{"compound": "trigonal CaMg2As2", "space_group": "P-3m1", "method": "an optimally tuned hybrid with spin-orbit coupling", "theoretical band-gap energy [eV]": 2.13}
{"compound": "In2SnSe", "space_group": "I-42d", "method": "DFT-HSE06", "theoretical band-gap energy [eV]": 0.00}